HSE06 gives Mn2Si2O7 [C2/m] a sizes of the largest moments within atomic spheres (Mn) of 3.30 μB.
HSE06 predicts that Br4NpO2Rb2 [C2/m] has a sizes of the largest moments within atomic spheres (Np) of 0.82 μB.
HSE06 gives F6TaV [R-3m] a sizes of the largest moments within atomic spheres (V) of 2.27 μB and a sizes of the largest moments within atomic spheres (Ta) of 0.39 μB.
HSE06 predicts that Na6NiF8 [Fm-3m] has a sizes of the largest moments within atomic spheres (Ni) of 1.75 μB.